Calculated properties

At the harmonic transition-state theory on r2SCAN+rVV10//rev-vdW-DF2 level, the reaction Ti(N(CH3)2)4* → Ti(N(CH3)2)3* + N(CH3)2* on Si-terminated C54-TiSi2(111) precovered with 8.8 Cl per nm² (1.82 nm² cell) (remark: the same calculation in rev-vdW-DF2 missed its lab check on clean surfaces' barriers; the surface itself rearranges; the layer rearranges into a higher form than its reference, and a lower one may exist; may include a further rebuilding of the surface; any barrier to entering the layer is left out; only an estimate, as no saddle converged; may be too fast, as any rise to the separated fragments isn't counted) shows a log10 of the probability of reaction per impinging gas molecule at 300 °C, provided the layer does not block it of -6.2.
According to ωB97X-D3(BJ), gaseous Al(EtCp)(CH3)2 has a permanent dipole moment of 1.22 D.
At the ωB97X-D3(BJ) level, gaseous PO2(OH)⁻ (doublet, anion of: hydroxodioxophosphorus) shows a charge on the P atom from Hirshfeld population analysis (HPA) of 0.19 e, a Hirshfeld charge q per single-atom O ligand on the central P of -0.49 e, a Hirshfeld charge of the hydroxo ligand of -0.19 e, a net Hirshfeld spin population at the P site of 0.58, a spin population (Hirshfeld) of each terminal oxygen attached to the central phosphorus of 0.16 and a Hirshfeld spin population on the hydroxo ligand of 0.10.
At the harmonic transition-state theory on r2SCAN+rVV10//rev-vdW-DF2 level, AlHBr(ads) → AlH(ads) + Br(ads) on the Mo(110) surface (remark: the same calculation in rev-vdW-DF2 missed its lab check on barriers; no saddle, as the path falls straight to the products) shows a log₁₀(k_−1/s⁻¹), reverse step, per site with θ = 1 for each reacting adsorbate, T = 300 °C of 9.1.